First-principles data

We ran HSE06 on magnesium incorporated on the gallium sublattice complexed with an arsenic vacancy in zincblende GaAs (F-43m, cubic) (charge +1, spin 1/2, about C3v symmetry, nucleus: Ga with 4 As at 2.47 to 2.49 Å, 3.82 Å from the atom with the most spin, mean of 3 alike) (remark: this charge is never the stable one; not fully relaxed) and found that its net spin on the atom (in its Voronoi cell) is 0.006 electrons, its net s spin on the atom (in its PAW sphere) is 0.001 electrons, its net p spin on the atom (in its PAW sphere) is 0.003 electrons and its net d spin on the atom (in its PAW sphere) is 0.001 electrons.
When cadmium incorporated on the gallium sublattice complexed with a phosphorus vacancy in cubic GaP (charge +1, spin 1/2, about Cs symmetry, nucleus: Ga with 4 P at 2.36 to 2.39 Å, 3.68 Å from the atom with the most spin, mean of 2 alike, the higher in isotropic coupling's size of 2 such) is calculated with DD-PBE0 on HSE06 geometries (remark: this charge is never the stable one), the net spin on the atom (in its Voronoi cell) is 0.007 electrons.